According to B2GP-PLYP-D3(BJ)//ωB97X-D3(BJ), gaseous Fe(CO)4(PH3) (name: tetracarbonyl(phosphine)iron) (remark: not checked against measurements; the double hybrid and the other functionals disagree; spin-contaminated) has an AEA (anion consists of loosely bound fragments) of -1.05 eV.
According to scalar-relativistic r²SCAN, an isolated pair of neutral P and Te atoms (lowest electronic state found) has a HOMO level at 1.2 Å separation of -2.89 eV, a HOMO level at 1.3 Å separation of -2.98 eV, a HOMO level at 1.4 Å separation of -3.11 eV, a HOMO level at 1.5 Å separation of -3.27 eV, a HOMO level at 1.6 Å separation of -3.47 eV and a HOMO level at 1.8 Å separation of -3.91 eV.
At the rev-vdW-DF2 level, the step H$_{2}$* + O* → OH* + H* on Ru(0001) with a preadsorbed O coverage of 11.8 nm⁻² (supercell area of 1.02 nm²) (remark: not checked against measurements; a stray imaginary mode, so a lower structure may lie near) shows a reaction energy with each species adsorbed separately of -0.60 eV.
At the ωB97M-V/SMD//B3LYP-D4 with 12 explicit outer waters level, the anation of aqueous [Fe(H$_{2}$O)$_{6}$]²⁺ by F⁻ yielding [FeF(H$_{2}$O)$_{5}$]⁺ + H$_{2}$O (remark: this method missed its lab check; the method's mean absolute error on like measurements is 1.8 log units) shows a common logarithm of the equilibrium binding constant at 25 °C of 4.2 and a standard Gibbs free energy change for the reaction at 25 °C of -24.1 kJ/mol.
According to DFT-HSE06, a peroxide center from intrinsic hole trapping (q = +2) in amorphous indium-gallium-zinc oxide with a metal atom ratio of 2:3:1 (on atoms within a few Å of an O site at the VBM, initially bonded to Zn (1.92 Å), Zn (1.94 Å) and In (2.02 Å)) (remark: a learned potential made the glass; not checked against measurements, and a related check on crystals missed; one site in one model) has an E$_{CBM}$ - E(2+/0) of 1.93 eV and an E(2+/0) - E$_{VBM}$ of 0.90 eV.
At the harmonic transition-state theory on r²SCAN+rVV10//rev-vdW-DF2 level, CO$_{2}$(ads) → CO(ads) + O(ads) on hexagonal MoSi$_{2}$(10$\bar{1}$1) (Si termination) (remark: the same calculation in rev-vdW-DF2 missed its lab check on barriers) shows a log10(k$_{1}$/s⁻¹), forward step, T = 200 °C of 9.8, a log10(k$_{1}$/s⁻¹), forward step, T = 300 °C of 10.5, a log10(k$_{1}$/s⁻¹), forward step, T = 400 °C of 11.1, a log₁₀(k_−1/s⁻¹), reverse step, per site with θ = 1 for each reacting adsorbate, T = 300 °C of -0.2 and a log₁₀ of the surface reaction probability per collision from the gas phase at 300 °C of -0.4.
At the r²SCAN+rVV10 level, an unsupported 5-cation-layer (111) slab cleaved from ferroelectric o-ZrO$_{2}$ (Pca21) (bulk P along [001], HCl surface density of 1 per 46 Å² on each of the two faces) (remark: not checked against measurements; it may have no barrier to the lower form; only metastable) shows an ECN of cation layer 1 from the P+ surface of 5.8, an ECN of cation layer 2 from the P+ surface of 6.3, an ECN of cation layer 3 from the P+ surface of 6.5, an ECN of cation layer 4 from the P+ surface of 6.4 and an ECN of cation layer 5 from the P+ surface of 5.9.
At the harmonic transition-state theory on rev-vdW-DF2 level, H loss from BH$_{2}$OCH(CH$_{2}$N(CH$_{3}$)$_{2}$)(CH$_{3}$)* to give BHOCH(CH$_{2}$N(CH$_{3}$)$_{2}$)(CH$_{3}$)* + H* on the Cu(111) facet (remark: this method missed its lab check on barriers) shows a log10(k$_{1}$/s⁻¹), forward step, T = 200 °C of 10.6, a log10(k$_{1}$/s⁻¹), forward step, T = 300 °C of 11.1, a log10(k$_{1}$/s⁻¹), forward step, T = 400 °C of 11.4, a log₁₀(k_−1/s⁻¹), reverse step, per site with θ = 1 for each reacting adsorbate, T = 300 °C of 10.6 and a log₁₀ of the surface reaction probability per collision from the gas phase at 300 °C of -1.1.
At the B2GP-PLYP-D3(BJ)//ωB97X-D3(BJ) level, the W–S bond in gas-phase WS (remark: not checked against measurements; includes a large, rough spin-orbit shift; a ground state's spin is unsure; spin-contaminated) shows a BDE at 0 K of 5.36 eV.
At the RPBE//rev-vdW-DF2 level, C2H5 adsorbed on Si-terminated CoSi2(111) (remark: the same calculation in rev-vdW-DF2 missed its lab check) shows a formation energy relative to CH$_{4}$(g) and H$_{2}$(g) of 1.38 eV.
At the DFT-r2SCAN level, polar orthorhombic (Pca21) ZrO$_{2}$ with Mg on 9.38% of the cation sites and compensating vacancies on 4.69% of the O sites (zero stress, one Zr$_{29}$Mg$_{3}$O$_{61}$ special quasirandom structure (SQS)) (remark: not checked against measurements; a more distorted form of the stress-free polar phase is lower) shows a Hill average of the bulk modulus, K$_{H}$ of 181 GPa and an isotropic aggregate shear modulus, (G$_{V}$ + G$_{R}$)/2 of 83 GPa.
According to DFT-r2SCAN, an O atom (bonded to 3 Ga; 3.48 Å from the defect) at interstitial H (charge -1; as H on metal; nearest metals Ga at 1.5 Å, Ga at 2.9 Å, Ga at 2.9 Å, Ga at 3.0 Å and Ga at 3.3 Å) in amorphous Ga2O3 (remark: not checked against measurements; a learned potential made the glass; usually not the lowest form at this charge; without the cell's charged background, about 0.2 eV higher per unit of positive charge; with the core hole its sign may differ) has a ΔE$_{B}$(O 1s, initial state) with respect to the pristine-film O average of -0.66 eV and a change in the atom's initial-state O 1s binding energy on introducing the defect of -0.03 eV.